First-principles data

When monoclinic VMoCu₁₀ intermetallic (C2/m) is calculated with r2SCAN (remark: doubtful), the E_form is 0.20 eV per atom.
When a Tl_In center (site 2 of 3) in monoclinic indium gallium aluminum phosphide (In₃Ga₂Al₃P₈) (Pm) (8.33% Tl substitution) is calculated with HSE06, the calculated largest spacing between adjacent energy levels near the Fermi level is 1.957 eV and the calculated HOMO-LUMO energy gap ΔE_HL is 1.957 eV.
When undoped SrSnO3 (orthorhombic perovskite, Pnma) is measured, the band gap is 4.27 eV (indirect). When a Hᵢ× center in monoclinic SrSnO₃ (strontium stannate) (P2₁/m) (supercell of 30 atoms) is calculated with PBEsol (remark: doubtful: the moment doesn't fit the electron count, so bands are partly filled on this k-mesh), the calculated largest spacing between adjacent energy levels near the Fermi level is 1.579 eV and the calculated HOMO-LUMO energy gap ΔE_HL is 0.000 eV.
When a Ru_Ta× center in cubic Ta₂CrRu intermetallic (Fm-3m) (supercell of 32 atoms) is calculated with LDA, the mean density of states in a window of roughly ±0.4 eV centred on E_F is 0.607 states/eV per atom.
We ran r2SCAN+rVV10 on MoOICl3 (P1) and found that its E_form is -1.21 eV per atom.
We ran MS0 on a S_N center (next to 1 Cr, 1 Ti and 4 W) in tetragonal titanium tungsten chromium nitride (TiWCr₂N₂) (P4mm) (1/8 substitution) and found that its mean density of states in a window of roughly ±0.4 eV centred on E_F is 0.436 states/eV per atom.
We ran TM on Nb4B2SnAs (P-6m2) (remark: doubtful: it includes the strain energy of another functional's geometry) and found that its E_form is -0.68 eV per atom.
We ran optB88-vdW on the (100) facet of tetragonal calcium platinum palladium phosphide (Ca₂Pt₂Pd₂P₃) (I-4m2) (6.1 Å slab) (remark: doubtful) and found that its mean density of states in a window of roughly ±0.2 eV centred on E_F is 0.467 states/eV per atom.
When a sheet of Bi2SSeI2 (Pm) (3 layers) is calculated with rVV10 (remark: doubtful), the ionization energy is 5.90 eV.
We ran MACE-MPA-0 (machine-learned potential) on monoclinic potassium thallium indium chloride (K₄TlInCl₆) (C2/m) and found that its G_Hill is 8.36 GPa, its polycrystalline Young's modulus (Hill) is 21.61 GPa, its highest Γ-point phonon frequency of the simulation cell is 143.1 cm^-1, its ΔH_mix relative to K₂TlCl₃ (Immm) and K₂InCl₃ (Immm) is 0.066 meV atom⁻¹, its ν (Hill average) is 0.292 and its longitudinal wave velocity of the polycrystalline aggregate is 3.179 km/s.
We ran r2SCAN on a Ga_Fe center (site 1 of 2) in monoclinic cesium iron fluoride (Cs₇Fe₄F₁₅) (P2₁/c) (1/8 substitution) and found that its calculated largest spacing between adjacent energy levels near the Fermi level is 1.169 eV and its calculated HOMO-LUMO energy gap ΔE_HL is 0.054 eV.
We ran MS0 on orthorhombic Mg₂CdS₂Se(010) (Cmc2₁) (10.7 Å slab) and found that its EA is 3.34 eV.
When a neutral Li interstitial in LaNiO3 (Imma) (40-atom cell) is calculated with HSE06, the mean density of states in a window of roughly ±0.4 eV centred on E_F is 0.074 states/eV per atom, the spin polarization P close to the Fermi level is 100 %, the total spin magnetic moment of the cell is 9 μB and the largest atomic spin magnetic moment is 1.348 μB.
We ran LDA on Sb substituting for Al in β1-Cu3Al (Fm-3m) (1 in 8) (remark: doubtful: it includes the strain energy of another functional's geometry) and found that its ΔE_sub is 1.55 eV.
When a Mn_Nb center in monoclinic NbAs₂ (niobium diarsenide) (C2/m) (1/16 substitution) is calculated with OFR2 (remark: doubtful: the moment doesn't fit the electron count, so bands are partly filled on this k-mesh), the total spin magnetic moment of the cell is 2.246 μB and the largest atomic spin magnetic moment is 2.947 μB.
We ran HSE06 on the (110) facet of monoclinic lanthanum cobalt nitride (La₆Co₂N) (C2/m) (11.2 Å slab) and found that its calculated energy band gap is 0.00 eV.
We ran HSE12s on tetragonal Ru₆IrAg intermetallic (P4/mmm) and found that its mean density of states in a window of roughly ±0.4 eV centred on E_F is 0.900 states/eV per atom.
We ran HSE06 on a neutral Cr vacancy (site 2 of 2) in RbCrI3 (P-1) (30-atom cell) and found that its calculated largest spacing between adjacent energy levels near the Fermi level is 0.845 eV, its total spin magnetic moment of the cell is 18 μB and its largest atomic spin magnetic moment is 3.651 μB.
When a (100)-oriented slab of Ti₃Ru₄Al intermetallic (t_film ≈ 9 Å, surface ∥ parent {110}_cubic, outermost Al → Ir) is calculated with v2-sregTM, the mean density of states in a window of roughly ±0.2 eV centred on E_F is 0.843 states/eV per atom.
We ran AM05 on the (010) facet of orthorhombic Au₃CuGa₂ intermetallic (Pmmn) (10.7 Å slab) (remark: doubtful: it includes the strain energy of another functional's geometry) and found that its E_surf is 1.06 J/m^2.
We ran MACE-MPA-0 (machine-learned potential) on HfZrCu6 (R-3) and found that its E_form is -0.10 eV per atom.
When In substituting for Si (4-fold site) in Sr2Zn4GeSi3 (P-4m2) (1 in 12) is calculated with SCAN+rVV10 (remark: doubtful: it includes the strain energy of another functional's geometry), the ΔE_sub is -0.22 eV.
When a Ni_Pt center in tetragonal Ru₂PtGa₄ intermetallic (I4/mmm) (1/4 substitution) is calculated with r2SCAN, the cell parameter a is 5.912 Å, the c-axis length is 5.999 Å, the mean dopant–neighbour distance over the 8 closest atoms is 2.476 Å and the volume change per atom is -1.530 %.
We ran HSE12s on the (110) surface of TaNb10 (C2/m) (9.6 Å film) and found that its calculated energy band gap is 0.00 eV.